PET-MAD-S 1.6 (machine-learned potential) run on CaOCl (space group C2/m) finished: volume = 20.2 Å³/atom